[DFT (PBEsol)] wurtzite-structure Al0.75Sc0.25N with 16.7% of its cation sites occupied by La, (0001) film, εxx = εyy = +2%, single SQS cell (Al28Sc12La8N48) (remark: not checked against measurements): a = 3.435 Å, c = 5.054 Å